crystal & symmetry & system & experiment & theory & remark & result \\
\hline
In2Al2NAs3 & Amm2 & neutral In vacancy (next to 2 As and 2 N), 32-atom cell & - & DFT-r2SCAN & - & average outward breathing displacement of the defect's nearest neighbours 0.138 angstrom; maximum host-atom displacement Δr$_{max}$ 0.393 angstrom \\
Fe$_{2}$Na$_{2}$OSe$_{2}$(100) & I4/mmm, tetragonal & 4.0 Å film & - & PBEsol+DMFT & - & largest long-lived d-shell local moment in the paramagnetic state 3.455 μ_B; largest instantaneous d-electron local moment 3.521 μ_B \\
ordered GaP$_{0.875}$As$_{0.125}$ & Fmm2, orthorhombic & germanium substituting for phosphorus (Ge$_{\mathrm{P}}$) (site 3 of 3), 1 in 14 & - & DFT-r2SCAN & - & length of lattice vector a 7.709 angstrom; b-axis lattice constant 15.51 angstrom; lattice constant c 11.08 angstrom; average distance from the dopant site to its 4 nearest neighbors 2.421 angstrom; change in average atomic volume 0.799 % \\
ordered Sr$_{2}$Mo$_{0.5}$W$_{0.5}$O$_{4}$ & Cmmm, orthorhombic & - & - & DFT-PBEsol & doubtful: the cell and its end members may not have kept one structure & E$_{mix}$ (ref. Sr$_{2}$MoO$_{4}$ and Sr$_{2}$WO$_{4}$, both I4/mmm) -7.261 meV/atom \\
Ba2CaLa3Ge3Sn3 & C2 & - & - & DFT-PBEsol & - & density of states N(E) averaged over approximately E$_{F}$ ± 0.4 eV 0.716 states/eV per atom; E$_{mix}$ (ref. CaLaGeSn and BaLaGeSn, both Amm2) 12.15 meV/atom \\
hexagonal La$_{2}$O$_{3}$ & - & hydrogen substituting for oxygen (H$_{\mathrm{O}}$) (4-fold site), 1 in 27 & - & DFT-PBEsol & - & ΔE$_{sub}$ 5.51 eV \\
BiMgCs(100) & P4/nmm, tetragonal & 12.5 Å film & - & HSE12s & - & computed E$_{gap}$ 0.90 eV \\
ZnLiNaO$_{2}$ & C2/m, monoclinic & - & - & HISS & - & electron band mass 0.44 m_e \\
Al$_{4}$Mg$_{8}$Ca & C2/m, monoclinic & - & - & TM & - & density of states N(E) averaged over approximately E$_{F}$ ± 0.4 eV 0.403 states/eV per atom \\
CuAgS$_{6}$ & P-1, triclinic & - & - & HSE12s & - & density of states N(E) averaged over approximately E$_{F}$ ± 0.4 eV 0.248 states/eV per atom \\
CaPtGe & P31m & - & - & DFT-PBEsol & - & density of states N(E) averaged over approximately E$_{F}$ ± 0.4 eV 0.445 states/eV per atom \\
VCsSe$_{2}$(001) & C2/c, monoclinic & 5.3 Å film & - & DFT-PBEsol & - & valence band maximum below the vacuum level 4.28 eV \\
Al$_{3}$GaIn$_{3}$As$_{7}$ & Imm2, orthorhombic & neutral arsenic vacancy (V$_{\mathrm{As}}$) (site 5 of 7), 28-atom cell & - & DFT-HSE06 & - & computed widest gap in the density of states around E$_{F}$ 0.362 eV; computed electronic gap between occupied and empty levels 0.000 eV \\
ordered In$_{0.2}$Al$_{0.8}$N & Imm2, orthorhombic & neutral indium antisite on the aluminum site (In$_{\mathrm{Al}}$) (site 1 of 2), 50-atom cell, from the pure elements & - & DFT-r2SCAN & - & formation energy E$_{f}$ 3.53 eV \\
HgZn3S4 & P3m1 & (11-20) surface, 9.6 Å film & - & EV93 & - & computed E$_{gap}$ 2.05 eV \\
ordered Sn$_{0.125}$Ge$_{0.8125}$Si$_{0.0625}$ & P3m1, trigonal & neutral tin antisite on the germanium site (Sn$_{\mathrm{Ge}}$) (site 9 of 13), 48-atom cell, from the pure elements & - & DFT-r2SCAN & - & formation energy E$_{f}$ 0.17 eV \\
Pb$_{3}$O$_{4}$ & Pbam, orthorhombic & gallium substituting for lead (Ga$_{\mathrm{Pb}}$) (site 2 of 2), 1 in 12 & - & DFT-HSE06 & doubtful: it includes the strain energy of another functional's geometry & ΔE$_{sub}$ -0.36 eV \\
Co$_{6}$CaSb$_{4}$ & P-6m2, hexagonal & - & - & DFT-r2SCAN & - & density of states N(E) averaged over approximately E$_{F}$ ± 0.4 eV 0.565 states/eV per atom; spin polarization near E$_{F}$ -18.80 %; largest atomic spin magnetic moment 0.982 μ_B \\
YPo & Fm-3m, cubic & - & - & DFT-r2SCAN & - & K$_{0}$ 57 GPa \\
BaLaCuTe3 & Pnma & Se substituting for Te (site 2 of 3), 8.33% Se & - & B3PW91 & - & computed widest gap in the density of states around E$_{F}$ 1.876 eV; computed electronic gap between occupied and empty levels 1.876 eV \\
Ga$_{5}$Sb$_{2}$AsSe$_{3}$ & Pmm2, orthorhombic & - & - & DFT-HSE06 & - & K$_{0}$ 39 GPa \\
Sn$_{2}$CdPbTe$_{4}$ & Imma, orthorhombic & - & - & DFT-r2SCAN & doubtful: it includes the strain energy of another functional's geometry & heat of formation -0.34 eV/atom \\
Ta3WMo & C2/m & (001) surface, 11.1 Å film & - & DFT-PBEsol & - & computed E$_{gap}$ 0.00 eV \\
Ni8InSn2 & Immm & (001) surface, 5.5 Å film & - & DFT (LDA) & doubtful: it includes the strain energy of another functional's geometry & surface energy per unit area 2.19 J m-2 \\
Nb$_{2}$ZrC$_{2}$(100) & Immm, orthorhombic & 6.4 Å film & - & BEEF-vdW & - & computed E$_{gap}$ 0.00 eV \\
In$_{2}$CdGeO$_{6}$ & R3, rhombohedral & neutral indium antisite on the germanium site (In$_{\mathrm{Ge}}$), 40-atom cell & - & DFT-PBEsol & - & M$_{tot}$ per cell 0.999 μ_B; largest atomic spin magnetic moment 0.078 μ_B \\
CuPt$_{4}$ & C2/m, monoclinic & - & - & AM05 & doubtful: the average over energy may be far from the value at the Fermi level itself, and can even change the other way & density of states N(E) averaged over approximately E$_{F}$ ± 0.4 eV 1.125 states/eV per atom \\
CrB-type MnB(100) & - & 4.4 Å film & bulk MnB (Pnma): band gap 0 eV (a metal, no gap) & DFT-r2SCAN & - & computed E$_{gap}$ 0.00 eV \\
Nb$_{2}$PdSe$_{6}$ & C2/m, monoclinic & neutral selenium vacancy (V$_{\mathrm{Se}}$) (site 3 of 3), 27-atom cell & - & rVV10 & - & density of states N(E) averaged over approximately E$_{F}$ ± 0.4 eV 0.349 states/eV per atom \\
AuRu$_{2}$Y$_{3}$ & P4/mmm, tetragonal & cadmium substituting for gold (Cd$_{\mathrm{Au}}$), 1 in 4 & - & r²SCAN+SOC & - & ΔE$_{sub}$ 1.18 eV \\
Fe6Ga & R-3m & (0001) surface, 5.7 Å film & - & DFT-r2SCAN & - & computed E$_{gap}$ 0.00 eV \\
Sc4CoCu3 & P4/mmm & (110) surface, 6.7 Å film & - & DFT-HSE06 & doubtful & work function φ 3.48 eV \\